First-principles data

Calculations on monoclinic CoAuInSb in P2/m, No. 10 with SevenNet-0 (machine-learned potential) yield a bulk modulus of 83 GPa. With DFT-PBEsol, we obtain for monoclinic HgSnGePAs in Pm, No. 6 a bulk modulus of 48 GPa.